compound	space group	case	method	remark	near-Fermi-level density of states (DOS, window half-width ≈ 0.4 eV) [states/eV per atom]
Ru₂PtAl₃	Cmmm, #65	neutral V_Ru defect, 24-atom simulation cell	PBEsol	-	0.324
Pt₂Ge	P31m, #157	-	r2SCAN	-	0.204
Ag2ZnAlTe4	I-4	Ge substituting for Al, 1 in 4	PBEsol	-	0.441
PdAsS	P2₁3, #198	Br_S defect, 1 out of 8	r2SCAN+SOC	-	0.376
Ca3YPt4	I4/mmm	neutral Pt vacancy, 32-atom cell	HSE06	doubtful	0.290
SnGe	P63/mmc	-	HSE06	-	0.023
Ga4Al4N7As	Cm	neutral N vacancy (site 2 of 7), 32-atom cell	PBEsol	-	0.084
Rh₂NiGa₃	P4/mmm, #123	neutral V_Rh defect, 24-atom simulation cell	TPSS	-	0.449